1. Na3Li3MnCl8 (R-3m): r2SCAN+U net magnetic moment μ 0.00 μ_B/atom